First-principles data

crystal  case  theory  remark  log10 of the equilibrium fractional coverage by the intact molecule, ignoring reactions (400 °C)
W(110) (clean surface)  MoF6 adsorbed on a full inhibitor layer of bis(dimethylamino)dimethylsilane (bound by SiMe2(NMe2)2 → SiC4H12N* + C2H6N*; 1.3 per nm²), less one molecule per cell,, 1.48 nm² periodic slab, gas held at 10 Pa  transition-state theory on rev-vdW-DF2//r2SCAN+rVV10  not checked against measurements; with estimated vibrations  0.0